## NbIr (space group P4/mmm)
PBEsol+DMFT results
largest long-lived d-shell local moment in the paramagnetic state: 0.091 μ_B
max. d-shell μ_inst: 1.714 μ_B
mass enhancement m*/m: 1.071

## Ti2Ta5 (space group R-3m)
MACE-MPA-0 (machine-learned potential) results
E_form: 0.0 eV/atom

## intermetallic Ag8In (space group #139)
r2SCAN results
volume: 18 Å³/atom

## CO2 (space group #62)
PBEsol+D3(BJ) results
conduction-band effective mass: 0.78 m0